Computed values

r²SCANh predicts that Cu16Si8OSe16S7 (Pm, #6) has a calculated band gap with spin-orbit coupling of 1.75 eV, a density of 4.87 g/cm³ and an energy above competing phases of 54 meV/atom.
r2SCAN predicts that U5O4S5 (I4/mmm, #139) (remark: the magnetic order is undecided) has a magnetic moment of 0.84 μB/atom.